{"formula": "(100) ordered CdS0.8Te0.2 surface", "sg": "I-4m2, tetragonal", "case": "slab thickness = 4.2 Å", "xc": "r2SCAN+rVV10", "surface energy [J/m2]": 0.45}